crystal, symmetry, method, atomic volume [Å^3/atom]
CrIr2Rh, "Ama2, no. 40", GGA-PBEsol, 13
TaAsTe, "Immm, no. 71", GGA-PBEsol, 20
ZrSiGe, Pm, AM05, 17
Ni5AuCo2, "I4/mmm, no. 139", r2SCAN meta-GGA, 12
MnHgSe2, "R-3m, no. 166", PET-OMat-S (machine-learned potential), 25
V2ZnN, R-3m, GGA-PBEsol, 11
Sc5Co2, "C2/c, no. 15", GGA-PBEsol, 19
Ta8Pd, "I4/mmm, no. 139", PET-OMat-S (machine-learned potential), 18
Li3AlGa2O6, Cm, GGA-PBEsol, 11
Sc5CuSe8, "F-43m, no. 216", r2SCAN meta-GGA, 24
BaIn3Bi2, "C2/m, no. 12", PET-OMat-S (machine-learned potential), 34
Sr2AgZn, "Amm2, no. 38", r2SCAN meta-GGA, 32
Sc4RhAu2Ag, R-3m, SevenNet-l3i5 (machine-learned potential), 19
La5As4Bi, "R-3m, no. 166", GGA-PBEsol, 30
CuRuBr6, C2/m, r²SCAN+D3(BJ), 27
MnCo2Zn, "Fm-3m, no. 225", DFT-LDA, 11